Formula; Case; Theory; Remark; Result
CuCl adsorbed on Al/Cu-terminated θ-CuAl2(101); -; detailed balance with unit sticking on RPBE//rev-vdW-DF2; the same calculation in rev-vdW-DF2 missed its lab check on binding energies; "log10 of the desorption rate constant in s⁻¹ (200 °C) -13.2; log10 of the desorption rate constant in s⁻¹ (300 °C) -8.1; log10 of the desorption rate constant in s⁻¹ (400 °C) -4.6"
adsorbed RuF5 on Al/Ru-terminated RuAl(110); -; detailed balance with unit sticking on rev-vdW-DF2; this method missed its lab check on binding energies; "log10 of the desorption rate constant in s⁻¹ (200 °C) -39.0; log10 of the desorption rate constant in s⁻¹ (300 °C) -29.1; log10 of the desorption rate constant in s⁻¹ (400 °C) -22.2"
Al(CH3CH(CH2)CH3)2Cp adsorbed on Al-terminated NiAl(100); -; detailed balance with unit sticking on optB88-vdW//rev-vdW-DF2; "the same calculation in rev-vdW-DF2 missed its lab check on binding energies; a bond is so stretched that an adsorbate may be little more than its pieces; an adsorbate's ring lies on the surface, and has nearly left its metal"; "log10 of the desorption rate constant in s⁻¹ (200 °C) -12.9; log10 of the desorption rate constant in s⁻¹ (300 °C) -7.0; log10 of the desorption rate constant in s⁻¹ (400 °C) -3.0"
N(CH3)3 adsorbed on the Al/Cu-terminated (001) surface of η2-CuAl, indexed with b < c < a; -; detailed balance with unit sticking on r²SCAN+rVV10//rev-vdW-DF2; the same calculation in rev-vdW-DF2 missed its lab check on binding energies; "log10 of the desorption rate constant in s⁻¹ (200 °C) 3.3; log10 of the desorption rate constant in s⁻¹ (300 °C) 5.6; log10 of the desorption rate constant in s⁻¹ (400 °C) 7.2"
AlH2(CH3) at Al-terminated ZrAl3(110) (D0₂₃ phase); -; detailed balance with unit sticking on r²SCAN+rVV10//rev-vdW-DF2; the same calculation in rev-vdW-DF2 missed its lab check on binding energies; "log10 of the desorption rate constant in s⁻¹ (200 °C) -7.9; log10 of the desorption rate constant in s⁻¹ (300 °C) -3.5; log10 of the desorption rate constant in s⁻¹ (400 °C) -0.4"
adsorbed Al(Me-amd)(CH3)2 on the aluminum-terminated (10-11) face of Ni2Al3; Me-amd: N,N'-dimethylacetamidinate; detailed balance with unit sticking on optB88-vdW//rev-vdW-DF2; the same calculation in rev-vdW-DF2 missed its lab check on binding energies; "log10 of the desorption rate constant in s⁻¹ (200 °C) -3.9; log10 of the desorption rate constant in s⁻¹ (300 °C) 0.5; log10 of the desorption rate constant in s⁻¹ (400 °C) 3.6"
cyclo[C(CH2CH3)CH2CH2CH2CH] adsorbed on Ir(100); -; detailed balance with unit sticking on rev-vdW-DF2; this method missed its lab check on binding energies; "log10 of the desorption rate constant in s⁻¹ (200 °C) -1.4; log10 of the desorption rate constant in s⁻¹ (300 °C) 2.0; log10 of the desorption rate constant in s⁻¹ (400 °C) 4.4"
PtF4 on the (111) surface of platinum; -; detailed balance with unit sticking on r²SCAN+rVV10//rev-vdW-DF2; the same calculation in rev-vdW-DF2 missed its lab check on binding energies; "log10 of the desorption rate constant in s⁻¹ (200 °C) -18.2; log10 of the desorption rate constant in s⁻¹ (300 °C) -12.2; log10 of the desorption rate constant in s⁻¹ (400 °C) -7.9"
Ru(acac)2(CO)2 adsorbed on Ru/Si-terminated CsCl-type RuSi(110); acac: acetylacetonate; detailed balance with unit sticking on r²SCAN+rVV10//rev-vdW-DF2; the same calculation in rev-vdW-DF2 missed its lab check on binding energies; "log10 of the desorption rate constant in s⁻¹ (300 °C) 11.1; log10 of the desorption rate constant in s⁻¹ (400 °C) 12.6"
Mo(C6H6)2 adsorbed on Si-terminated Mo5Si3(110); -; detailed balance with unit sticking on rev-vdW-DF2; this method missed its lab check on binding energies; "log10 of the desorption rate constant in s⁻¹ (200 °C) 5.8; log10 of the desorption rate constant in s⁻¹ (300 °C) 7.6; log10 of the desorption rate constant in s⁻¹ (400 °C) 8.8"
MoO2Br2* on tetragonal MoSi2(110) (Mo/Si termination); -; detailed balance with unit sticking on rev-vdW-DF2; this method missed its lab check on binding energies; "log10 of the desorption rate constant in s⁻¹ (200 °C) -22.9; log10 of the desorption rate constant in s⁻¹ (300 °C) -15.7; log10 of the desorption rate constant in s⁻¹ (400 °C) -10.7"
C2H2 adsorbed on Si-terminated ZrSi2(021) (c < a < b); -; detailed balance with unit sticking on rev-vdW-DF2; this method missed its lab check on binding energies; "log10 of the desorption rate constant in s⁻¹ (200 °C) -9.1; log10 of the desorption rate constant in s⁻¹ (300 °C) -4.5; log10 of the desorption rate constant in s⁻¹ (400 °C) -1.3"
adsorbed SiH3N(CH3)2 on Si/Ti-terminated Ti5Si3(0001); -; detailed balance with unit sticking on RPBE//rev-vdW-DF2; "the same calculation in rev-vdW-DF2 missed its lab check on binding energies; the program warned about an electronic state"; "log10 of the desorption rate constant in s⁻¹ (200 °C) 0.5; log10 of the desorption rate constant in s⁻¹ (300 °C) 3.8; log10 of the desorption rate constant in s⁻¹ (400 °C) 6.0"
cyclo[CH(CH2CH3)CH2CH2CH2CH2] surface species on rhodium (100); -; detailed balance with unit sticking on r²SCAN+rVV10//rev-vdW-DF2; the same calculation in rev-vdW-DF2 missed its lab check on binding energies; "log10 of the desorption rate constant in s⁻¹ (200 °C) 4.7; log10 of the desorption rate constant in s⁻¹ (300 °C) 6.8; log10 of the desorption rate constant in s⁻¹ (400 °C) 8.2"
adsorbed PF3 on Ni–Si-terminated NiSi(010) (lattice constants ordered b < a < c); -; detailed balance with unit sticking on rev-vdW-DF2; this method missed its lab check on binding energies; "log10 of the desorption rate constant in s⁻¹ (200 °C) 6.2; log10 of the desorption rate constant in s⁻¹ (300 °C) 7.9; log10 of the desorption rate constant in s⁻¹ (400 °C) 9.1"
CH3C(CH2)OH on the (110) surface of tungsten; -; detailed balance with unit sticking on optB88-vdW//rev-vdW-DF2; the same calculation in rev-vdW-DF2 missed its lab check on binding energies; "log10 of the desorption rate constant in s⁻¹ (200 °C) -2.3; log10 of the desorption rate constant in s⁻¹ (300 °C) 1.3; log10 of the desorption rate constant in s⁻¹ (400 °C) 3.8"